compound, symmetry, system, method, remark, result
Ga₄AsSb₃, "Cm, no. 8", at 1 GPa, r²SCAN, -, longest distance from As to its first shell of neighbours 2.521 Å; change in volume -1.667 %
mawbyite (H₂PbFe₂As₂O₁₀), -, -3% biaxial strain in the (100) plane, PBE, -, longest distance from As to its first shell of neighbours 1.766 Å; strain normal to the (100) plane 2.416 %
Nb2AsP, Cm, +2% uniaxial strain along [001], PBEsol, -, longest distance from As to its first shell of neighbours 2.627 Å; mean transverse strain -0.659 %
WAs₂, "C2/m, no. 12", -0.8% biaxial strain in the (010) plane, PBE, -, longest distance from As to its first shell of neighbours 2.977 Å; strain normal to the (010) plane 0.628 %
AlGaPAs, "Pmc2₁, no. 26", at 0.5 GPa, PBEsol, -, longest distance from As to its first shell of neighbours 2.448 Å; change in volume -0.625 %
Al3As2Sb, Imm2, -, PBE, -, longest distance from As to its first shell of neighbours 2.512 Å
In5N2As3, C2, -0.5% biaxial strain in the (001) plane, PBEsol, -, longest distance from As to its first shell of neighbours 2.643 Å; strain normal to the (001) plane 0.492 %
Nb6AsP5, C2, +3% uniaxial strain along [100], PBE, -, longest distance from As to its first shell of neighbours 2.629 Å; mean transverse strain -0.663 %
Al₅GaAs₄Sb₂, "P1, no. 1", -1% biaxial strain in the (100) plane, PBE, -, longest distance from As to its first shell of neighbours 2.506 Å; strain normal to the (100) plane 0.602 %
Cu₂As₂O₇, "C2, no. 5", +2% biaxial strain in the (100) plane, PBE, not the ground state, longest distance from As to its first shell of neighbours 1.769 Å; strain normal to the (100) plane -1.018 %
In₃Ga₂As₂Sb₃, "Cm, no. 8", -0.75% uniaxial strain along [100], PBEsol, -, longest distance from As to its first shell of neighbours 2.640 Å; mean transverse strain 0.183 %
Ba₃B₂As₄, "P2₁2₁2₁, no. 19", -1% biaxial strain in the (010) plane, PBEsol, -, longest distance from As to its first shell of neighbours 1.875 Å; strain normal to the (010) plane 0.752 %
AlB₅As₆, "Amm2, no. 38", -, PBE+D3(BJ), -, longest distance from As to its first shell of neighbours 2.037 Å
MnFeGaAs, P21, +1.5% biaxial strain in the (010) plane, PBEsol, -, longest distance from As to its first shell of neighbours 3.025 Å; strain normal to the (010) plane -1.157 %
Se₃As₂S₁₁, "P1̄, no. 2", +1.6% uniaxial strain along [001], PBE+D3(BJ), -, longest distance from As to its first shell of neighbours 2.262 Å; mean transverse strain -0.203 %
Mn2PAs, Pmn21, +1.5% biaxial strain in the (001) plane, PBEsol, -, longest distance from As to its first shell of neighbours 2.797 Å; strain normal to the (001) plane -1.117 %
Sn2AsBr, Amm2, +3% uniaxial strain along [100], rev-vdW-DF2, -, longest distance from As to its first shell of neighbours 2.635 Å; mean transverse strain -0.866 %
As2O5, Fdd2, +1.2% biaxial strain in the (100) plane, PBEsol, -, longest distance from As to its first shell of neighbours 1.780 Å; strain normal to the (100) plane -0.900 %
Ta₂AsP, "Imm2, no. 44", -, PBE, -, longest distance from As to its first shell of neighbours 2.625 Å
AlBAs₂, "I2₁2₁2₁, no. 24", -3% uniaxial strain along [001], r²SCAN, -, longest distance from As to its first shell of neighbours 2.134 Å; mean transverse strain 0.855 %
InGa₂As₃, "Imm2, no. 44", -, PBEsol, -, longest distance from As to its first shell of neighbours 2.632 Å
AsI₃, "R3̄, no. 148", at 1 GPa, r2SCAN+D3(BJ), doubtful, longest distance from As to its first shell of neighbours 2.966 Å; change in volume -8.477 %
Ga₂Al₃P₂As₃, "Imm2, no. 44", -2% biaxial strain in the (100) plane, PBE, -, longest distance from As to its first shell of neighbours 2.460 Å; strain normal to the (100) plane 1.221 %
In₃N₂As, "Imm2, no. 44", -1% biaxial strain in the (001) plane, PBEsol, -, longest distance from As to its first shell of neighbours 2.611 Å; strain normal to the (001) plane 1.367 %
BaPdZnAs₂, "C2/m, no. 12", +0.8% biaxial strain in the (001) plane, PBE, -, longest distance from As to its first shell of neighbours 2.646 Å; strain normal to the (001) plane -0.468 %
MnAs, "Pnma, no. 62", -, PBEsol, -, longest distance from As to its first shell of neighbours 2.537 Å
In₂AlAs₃, "Cc, no. 9", +2% biaxial strain in the (010) plane, PBEsol, -, longest distance from As to its first shell of neighbours 2.682 Å; strain normal to the (010) plane -1.263 %
GaAlAs₂, "C222, no. 21", -1.5% biaxial strain in the (010) plane, PBE, -, longest distance from As to its first shell of neighbours 2.486 Å; strain normal to the (010) plane 1.356 %
In₆PNAs₄, "Pmm2, no. 25", -1.2% biaxial strain in the (001) plane, PBEsol, -, longest distance from As to its first shell of neighbours 2.650 Å; strain normal to the (001) plane 1.425 %
InGaPAs, "Pmn2₁, no. 31", +1% biaxial strain in the (001) plane, PBE, -, longest distance from As to its first shell of neighbours 2.680 Å; strain normal to the (001) plane -0.953 %
Ga₅As₄Sb, "Imm2, no. 44", +0.5% biaxial strain in the (010) plane, PBEsol, -, longest distance from As to its first shell of neighbours 2.482 Å; strain normal to the (010) plane -0.254 %
InGa₃As₄, "Amm2, no. 38", +4.5% biaxial strain in the (001) plane, r²SCAN, -, longest distance from As to its first shell of neighbours 2.639 Å; strain normal to the (001) plane -4.195 %